Simulation summary

Task: estimate the r2SCAN+D3(BJ)-ATM result for sulfur at the selenium position (site 2 of 3) in SrPSe$_3$ (P2$_1$/c) (1/24 substitution).
Answer: energy of substitution -0.37 eV